Calculated properties

| Compound | Symmetry | System | Functional | Remark | Result |
|---|---|---|---|---|---|
| 0.5 ML O(3-fold hollow)/Mo(110)-(2×1) | - | O atom (bonded to H and C; donating an H bond to O) of intact adsorbed EtCOOH, adsorbed at an areal density of 0.89/nm² | RPBE ΔSCF on r2SCAN+rVV10 geometries | its lab check passed, but had no case like this | core-level O 1s binding energy (from the Fermi level, calibrated to one measured line) 533.31 eV |
| gas-phase DEA pathway from Si(CF3)Cl2 to the fragment anion CF3⁻ and its neutral counterpart SiCl2 | - | - | CCSD(T)//ωB97X-D3(BJ) | not checked against measurements | thermochemical threshold energy at 0 K -0.07 eV |
| gaseous GeCl4(PMe3)⁺ | - | doublet, in loosely held pieces, cation of: tetrachloro(trimethylphosphine)germanium | ωB97X-D3(BJ) | - | zero-point energy 3.305 eV |
| hexagonal La2O3 | P-3m1 | Nb on La's site | r²SCAN | - | distance from the Nb atom to its nearest neighbour, O (charge +2) 1.90 Å; displacement of the Nb atom from the lattice site (charge +2) 0.41 Å; distance from the Nb atom to its nearest neighbour, O (charge +1) 1.96 Å; displacement of the Nb atom from the lattice site (charge +1) 0.42 Å; distance from the Nb atom to its nearest neighbour, O (charge -1) 1.95 Å; displacement of the Nb atom from the lattice site (charge -1) 0.86 Å |